First-principles data

compound & space group & case & functional & remark & result \\
\hline
SiF$_4$(a) → SiF$_3$(a) + F(a) on the Pt(111) facet & - & - & rev-vdW-DF2 & - & length of the breaking F-Si bond in the transition state 2.20 Å; absolute value of the transition-state imaginary frequency, frozen slab 140 cm^-1; q$_{ads}$(TS), net Bader charge -0.11 e; ΔZPE‡ (forward) -0.04 eV \\
alpha-Al$_2$O$_3$ & R$\bar{3}$c & substitutional S impurity at the O site, q = +1, S = 1/2, approximately C2 symmetry & r²SCAN on HSE06 geometries & this charge is never the stable one & total spin population on the Al atoms 0.03 electrons; total spin population on the O atoms 0.37 electrons; total spin population on the S atoms 0.60 electrons \\
amorphous phase of In-Ga-Zn-O with 2:3:1 cation stoichiometry & - & In atom (bonded to 5 O; 3.24 Å from the defect) at an O vacancy holding one H (charge +1; as H on metal; the missing O was bonded to 1 In, 1 Ga and 1 Zn; nearest metals In at 1.7 Å, Zn at 2.1 Å, Ga at 2.4 Å, In at 3.2 Å and In at 3.4 Å) & LAK on r²SCAN geometries & such values missed their lab check, which had only other elements; a learned potential made the glass; includes a lasting rearrangement of the glass & ¹¹⁵In quadrupole coupling C_Q (eQV_zz/h) -132 MHz \\
corundum-type Ga$_2$O$_3$ & - & Ni interstitial defect, 1 × 10^20 defects per cm^3, each with charge +2 and 2 unpaired electrons, no phonon scattering by free carriers & r²SCAN + T-matrix and Boltzmann transport & this method missed its lab check on dopants that give free carriers; the defect's scattering is probably a little low; leaves out scattering by the defect's spin or reorientation & mean phonon-defect scattering rate τ⁻¹ at 1.5 THz from the force-constant perturbation V$_K$ alone 3.8 ns⁻¹; mean phonon-defect scattering rate τ⁻¹ at 2 THz from the force-constant perturbation V$_K$ alone 13 ns⁻¹; mean phonon-defect scattering rate τ⁻¹ at 3 THz from the force-constant perturbation V$_K$ alone 100 ns⁻¹; mean phonon-defect scattering rate τ⁻¹ at 4 THz from the force-constant perturbation V$_K$ alone 150 ns⁻¹; mean phonon-defect scattering rate τ⁻¹ at 6 THz from the force-constant perturbation V$_K$ alone 100 ns⁻¹; mean phonon-defect scattering rate τ⁻¹ at 8 THz from the force-constant perturbation V$_K$ alone 190 ns⁻¹ \\
C on O's site with added H near the interface of amorphous Al2O3 on amorphous InGaZnO4 & - & 6.3 Å into the amorphous InGaZnO4 from interface 2 & TASK & one site in one model; a metastable level in HSE06; includes a wider rearrangement of the stack; its depth differs with its charge; the same calculation in HSE06 missed its lab check & Fermi level above the amorphous InGaZnO$_4$ VBM at which charge states +3 and +2 have equal formation energy 1.04 eV; Fermi level above the amorphous InGaZnO$_4$ VBM at which charge states +2 and +1 have equal formation energy 1.24 eV \\
the aqueous cleavage of the Hf-O bond of HfF3-OHf(OH)3 (a cluster model of HfO2) by H3PO4 & - & 3 further explicit waters, etchant at 1 mol/L, a path on which the metal first binds the new group & ωB97M-V/SMD//B3LYP-D4 & this method missed its lab check; the change with temperature is unreliable; the metal has fewer neighbors than in many solids, so may react far more easily than its film; the metal may hold too few waters; ωB97M-V's barriers on metals are below measured ones; forms with a further bridge, which can be much lower, were left out & Gibbs energy of activation at 80 °C taken as the largest increase from the reactants or any preceding minimum 53.4 kJ mol⁻¹; log10 of the Eyring rate constant per bond (s⁻¹) at 80 °C and 1 M etchant 5.0; Gibbs energy of activation at 160 °C taken as the largest increase from the reactants or any preceding minimum 53.8 kJ mol⁻¹; log10 of the Eyring rate constant per bond (s⁻¹) at 160 °C and 1 M etchant 6.5 \\
m-Hf$_{0.5}$Zr$_{0.5}$O$_2$ (001) slab in vacuum (P21/c, 6 cation layers) & - & Hf and Zr planes in alternation, 2×1 cell, bare slab, 2 Sm substituted for Hf and 1 O vacancy per 53 Å² cell, dopants in the surface cation layer of the pre-doping lower-vacuum-level face & r²SCAN+rVV10 & not checked against measurements & Sm incorporation energy from bixbyite Sm$_2$O$_3$ with monoclinic HfO$_2$ formed -0.408 eV per Sm; dopant-induced change in the vacuum energy difference across the slab (surface with higher E$_{vac}$ before doping minus the opposite surface) 1.45 eV \\
tetragonal TiO$_2$ & P4$_2$/mnm & mode I cleavage on (101), tetragonal rutile structure, split between adjacent oxygen planes spaced 0.97 Å apart & r²SCAN+rVV10 on r²SCAN geometries & not checked against measurements & unrelaxed cleavage energy (total for both faces) 4.38 J/m²; maximum traction under rigid separation (estimated at the r2SCAN peak-traction opening) 35.2 GPa \\
the reaction RhCl(CO)* → RhCl* + CO* on Rh(100) & - & - & harmonic transition-state theory on r²SCAN+rVV10//rev-vdW-DF2 & the same calculation in rev-vdW-DF2 missed its lab check on barriers & log10 of the forward rate constant in s⁻¹ at 200 °C 9.1; log10 of the forward rate constant in s⁻¹ at 300 °C 9.8; log10 of the forward rate constant in s⁻¹ at 400 °C 10.3; log₁₀(k_−1/s⁻¹), reverse step, per site with θ = 1 for each reacting adsorbate, T = 300 °C 11.0 \\
CH$_2$CCHC* → CHCCHC* + H* on Al/Ru-terminated RuAl(110) & - & - & optB88-vdW//rev-vdW-DF2 & the same calculation in rev-vdW-DF2 missed its lab check & activation energy (E$_a$) relative to the adsorbed reactant state 0.45 eV \\
SiH$_4$* dissociation to SiH$_3$* and H* on the Ni/Si-terminated NiSi(111) surface at a preadsorbed Cl coverage of 6.9 nm⁻² & - & surface cell area 1.16 nm² & r²SCAN+rVV10//rev-vdW-DF2 & the same calculation in rev-vdW-DF2 missed its lab check on clean surfaces' barriers; the layer rearranges into a higher form than its reference, and a lower one may exist & reverse barrier referenced to the products adsorbed separately 0.70 eV \\
the gas-phase reaction MoCp2 + Si(OH)(CH3)(OSiH3)2 → MoH(OSi(CH3)(OSiH3)2)Cp2 & - & second reactant: a molecular model of a silanol beside a methyl; surface modeled: a low-k organosilicate & ωB97X-D3(BJ) & - & product H-O distance for the bond that was broken 2.46 Å; Mayer's bond order for the ruptured hydrogen-oxygen bond in the reaction product 0.00; Mo-H distance in the product (new bond) 1.66 Å; Mayer bond index for the Mo-H bond formed in the product 0.82; Mo-O distance in the product (new bond) 2.07 Å; Mayer bond index for the Mo-O bond formed in the product 0.62 \\
an O vacancy with added H near the interface of SiO2 on the polar faces of GaN & - & 1.4 Å into the amorphous SiO2 from interface 2, the N face, (000-1), of GaN against SiO2 & TASK & one site in one model; one charge is only metastable; the passivant doesn't stay bonded at the defect; the same calculation in HSE06 missed its lab check & +1/0 CTL relative to the GaN VBM 3.94 eV \\
water attack on the Si-O bond of Si(C$_6$H$_5$)(OH)$_2$-OSiH$_3$ that cleaves it with H$_3$PO$_4$ assistance, in aqueous solution (cluster model of a low-k dielectric or silane monolayer) & - & 3 added explicit waters, c(etchant) = 1 mol/L, along the associative path & ωB97M-V/C-PCM//B3LYP-D4 & this method missed its lab check; the change with temperature is unreliable & log10 of the Eyring rate constant per bond (s⁻¹) at 80 °C and 1 M etchant -2.7; log10 of the Eyring rate constant per bond (s⁻¹) at 160 °C and 1 M etchant -2.0 \\
clausthalite (PbSe) & - & substitutional Te impurity at the Se site, atoms exchanged with reservoirs of the pure elements & rev-vdW-DF2 with HSE06 band edges & not checked against measurements & defect formation energy at mid-gap 0.52 eV; thermodynamically stable charge state at E$_F$ = E$_{VBM}$ + E$_g$/2 0.00 e \\
Ni2Si & Pnma & Cl migration by the interstitial mechanism & PBEsol on rescaled r²SCAN geometries & not checked against measurements; the small cell strains the interstitial, raising its energy; the small cell strains the saddle, raising its energy; an unconverged hop may be higher & migration energy E$_m$ along [010] excluding zero-point energy 0.62 eV; migration energy E$_m$ along [010] including r2SCAN ZPE 0.61 eV \\
ordered Hf$_{0.5}$Zr$_{0.5}$O$_2$ & Pc & F–Sc complex ($\mathrm{F_{O}}$–$\mathrm{Sc_{Hf}}$), polar orthorhombic phase, Hf and Zr in alternate (001) planes, charge -1, spin 1/2, on the O site with 2 Hf and 1 Zr at a mean 2.11 Å, about C1 symmetry, nucleus: F with 1 Sc at 2.13 Å, 1 Hf at 2.24 Å and 1 Zr at 2.34 Å, part of the defect, 2.34 Å from the atom with the most spin & r²SCAN on HSE06 geometries & - & integrated spin magnetization in the atom's Voronoi volume 0.010 electrons \\
cleavage of the Si–N bond of the silicon nitride cluster model SiF$_3$-N(SiH$_3$)$_2$ by HF in aqueous solution & - & no extra explicit H2O, [etchant] = 1 M, associative mechanism & LC-ωPBE-D3(BJ)/SMD//B3LYP-D4 & this method missed its lab check & Gibbs free energy of the reactant complex relative to the separated reactants at 25 °C 25.4 kJ mol⁻¹; relative Gibbs energy of TS1 (Si-F bond forming and H transfer, 25 °C, separated reactants taken as zero) 94.1 kJ mol⁻¹; ΔG of the adduct intermediate with respect to the separate reactants at 25 °C -22.7 kJ mol⁻¹; ΔG of TS2 vs. separated reactants (Si–N cleavage, 25 °C) -7.8 kJ mol⁻¹; Gibbs free energy of the product complex relative to the separated reactants at 25 °C -12.0 kJ mol⁻¹ \\
amorphous phase of In-Ga-Zn-O with 3:1:1 cation stoichiometry & - & In atom (bonded to 6 O; 3.50 Å from the defect) at an O vacancy (charge 0; the missing O was bonded to 1 In and 2 Ga; nearest metals In at 1.4 Å, Ga at 1.8 Å, Ga at 2.3 Å, In at 3.5 Å and In at 3.5 Å) & LAK on r²SCAN geometries & such values missed their lab check, which had only other elements; a learned potential made the glass; it may ionize in a larger cell & ¹¹⁵In quadrupole coupling C_Q (eQV_zz/h) -240 MHz \\
HF-induced Si–C bond scission in Si(OH)$_3$–CH$_3$ (low-k OSG cluster model) in water & - & no further explicit waters, etchant at 1 mol/L, an alternative to the lowest path found, direct path with no adduct & ωB97M-V/C-PCM//B3LYP-D4 & this method missed its lab check & Gibbs energy of activation at 25 °C taken as the largest increase from the reactants or any preceding minimum 172.6 kJ mol⁻¹ \\
amorphous oxide of Ga and Zn in the atomic ratio 1:5 & - & Zn atom (bonded to 4 O; 2.51 Å from the defect) at interstitial H (charge +1; as a hydroxyl; nearest metals Zn at 2.3 Å, Zn at 2.5 Å, Zn at 2.5 Å, Zn at 2.6 Å and Zn at 2.7 Å) & r²SCAN & such values missed their lab check; a learned potential made the glass & ⁶⁷Zn quadrupole coupling C_Q (eQV_zz/h) 11.3 MHz; asymmetry η$_Q$ of the quadrupole coupling tensor 0.65 \\
monoclinic HfO2 & P21/c & La on Hf's site next to W on Hf's site, charge -2, spin 3/2, about C1 symmetry, nucleus: W with 6 O at 2.03 to 2.20 Å, part of the defect and with the most spin & r²SCAN on HSE06 geometries & - & integrated spin magnetization in the atom's Voronoi volume 2.177 electrons \\
cubic In$_2$O$_3$ & - & substitutional Y impurity at the In site, In site with C2 symmetry, charge state +2, free-carrier scattering neglected, defect concentration 1 × 10²⁰ cm⁻³, at 300 K, within the RTA & PBEsol (partly with r²SCAN force constants) + T-matrix and Boltzmann transport & the same calculation in r2SCAN missed its lab check on dopants that give free carriers; the defect's scattering is probably a little low & ν at 50% cumulative κ$_L$ 1.3 THz; phonon mean-free-path threshold below which 50% of heat conduction occurs 120 nm \\
the reaction chd* → cyclo[CH2CHCHCHCHCH]* + H* on Ir(111) precovered with 1.9 (Cp) per nm² & - & 1.61 nm² cell, chd: 1,3-cyclohexadiene & RPBE//rev-vdW-DF2 & the layer has a lower arrangement that the search missed; any barrier to entering the layer is left out & transition-state level on the energy profile, with the gas-phase reactant as zero 0.58 eV \\
perovskite BaTiO3 & - & (001) film clamped to the lattice of LaNiO3, space group P4mm, pseudocubic axes a ≤ b & LDA & the same calculation in PBEsol on the r2SCAN+rVV10 structure missed its lab check & optical dielectric constant ε$_{opt}$ (E ∥ a) 6.06; electronic dielectric constant ε$_∞$ along b 6.06; ε$_∞$ along c 5.07 \\
Si–O bond cleavage in SiF$_3$-OSiH$_3$ (a cluster model of SiO$_2$) by H$_3$PO$_4$ in aqueous solution & - & 6 added explicit waters, c(etchant) = 1 mol/L, along the associative path & LC-ωPBE-D3(BJ)/SMD//B3LYP-D4 & this method missed its lab check & Gibbs energy of activation at 25 °C taken as the largest increase from the reactants or any preceding minimum 46.9 kJ mol⁻¹; log10 of the Eyring rate constant per bond (s⁻¹) at 25 °C and 1 M etchant 4.6 \\
interstitial H atom beneath the Mo(100) surface & - & hydrogen overlayer of 10.1 atoms/nm² (8 per cell), most loosely bound atom at its most stable interstitial site within a depth of 2.15 Å, others left adsorbed & r²SCAN+rVV10 on rescaled rev-vdW-DF2 geometries & the same calculation in rev-vdW-DF2 missed its lab check on pure metals & energy relative to the adsorbed state H* 0.88 eV \\
InSb (F-43m) with Zn on 1.56% of the In sites (2.3×10²⁰ cm⁻³) & - & periodic array of neutral dopants, at the undoped r2SCAN+rVV10 lattice, no spin-orbit coupling & r²SCAN & the same calculation in HSE06 missed its lab check & upward shift of the absorption onset energy 0.253 eV; m*$_{opt}$ (holes) 0.368 m_0; bare free-carrier plasmon energy 0.919 eV \\
pseudomorphic Si$_{0.5}$Ge$_{0.5}$/Si(001) & - & Ge atom (bonded to 1 Si at 2.40 Å and 2 Ge at 2.44 to 2.58 Å; 2.1 Å from the defect's centre; 6.3 Å into the Si0.5Ge0.5 from the interface) at a Si vacancy (charge 0; 4.9 Å into the Si0.5Ge0.5 from the interface) in a stack & HSE06 ΔSCF & atoms' shifts narrowly missed their lab check; one small model of the interface & Ge 2p CLS vs. the same atom with the defect absent -0.06 eV \\
bare Si$_{0.5}$Ge$_{0.5}$(100) in the p(2×2) buckled-dimer reconstruction & - & Cl atom (bonded to Si of the surface; one of 2 alike) of reacted Cl2 (split into 2 × Cl (on Si)), 0.82 nm⁻² coverage & HSE06 ΔSCF on r²SCAN+rVV10 geometries & not checked against measurements; one random arrangement of the alloy; other products may be lower & Cl 2p3/2 binding energy shift relative to Cl bonded to Cl in gas-phase Cl$_2$ -4.36 eV \\
monoclinic ZrO2 & P21/c & La on Zr's site next to N on O's site, charge +1, spin 1/2, on the O site with 3 Zr at a mean 2.09 Å, about C1 symmetry, nucleus: Zr with 6 O at 2.06 to 2.29 Å and 1 N at 2.31 Å, 2.31 Å from the atom with the most spin & HSE06 & the isotropic part lacks core polarization & Zr-91 spin-dipolar hyperfine constant A$_{dip}$ (A∥ = A$_{iso}$ + 2A_dip) 0.66 MHz \\
oxygen interstitial defect in amorphous In-Ga-Zn oxide of metal composition In:Ga:Zn = 3:1:2 & - & where the defect of charge 0 is a peroxide species, first O coordinated to Zn at 1.99 Å and In at 2.29 and 2.36 Å, second to In at 2.15 and 2.48 Å & DD-PBE0 & a learned potential made the glass; not checked against measurements, and a related check on crystals missed; one site in one model & charge-state transition level (0/-2) under the CBM 1.20 eV; charge-state transition level (0/-2) referenced to the VBM 1.80 eV \\